DFT results

monoclinic Y₄RhNi in C2/c, (001)-oriented surface, 10.1 Å thick film / HSE06 / work function 2.92 eV
Sc2TaB2 in C2/c / PBEsol / bulk modulus 106 GPa
rocksalt strontium polonide, (001)-oriented surface, 6.8 Å thick film / LDA (remark: doubtful: it includes the strain energy of another functional's geometry) / surface energy 0.39 J/m²
LiI in Fm-3m, (110) surface, 10.5 Å film / sX-LDA / calculated band gap 4.02 eV [measured: bulk LiI (Fm-3m): band gap = 5.9 eV]
delafossite PdCoO2 in R-3m, Pt substituting for Pd, 14.3% Pt / PBEsol / density of states within about 0.4 eV of the Fermi level 0.308 states/eV per atom
wolframite-type InVO4 in P2/c, (001) surface, 4.9 Å film / HSE06 / electron affinity 4.84 eV
monoclinic CuI₂O₆ in P2₁ / r2SCAN+rVV10 / largest spin moment on one atom 0.703 μB
CdAl4Sb4S in R3m, (11-20) surface, 8.7 Å film / HSE06 / electron affinity 3.79 eV
rhombohedral Zr₄SnS₈ in R3̄m, neutral Sᵢ defect, relative to the pure elements, supercell of 26 atoms / r2SCAN+SOC (remark: doubtful: it includes the strain energy of another functional's geometry) / formation energy 0.96 eV
cubic Mo₁₅Co in Pm3̄m, Pb_{Mo} defect (site 4 of 4), on 1 of 30 sublattice sites / r2SCAN / lattice constant a 6.299 Å / mean distance from the doped site to its 8 nearest neighbours 2.824 Å / change in volume per atom 1.299 %
HfTaSi, (001) film, about 7 Å thick (on the ordered crystal's own axes) / HSE06 / work function 3.22 eV
trigonal Cs₂ThI₆ in P3̄m1, Cl_{I} defect, on 1 of 18 sublattice sites / HSE06 / substitution energy -0.97 eV